DFT results

formula & space group & case & method & computed band gap [eV] \\
\hline
TeSeO$_{6}$ & P2$_{1}$/c & - & PBE & 0.84 \\
SnGeSb$_{2}$Se$_{2}$Te$_{3}$ & Cm & (010) slab, 11.8 Å thick film & rev-vdW-DF2 & 0.59 \\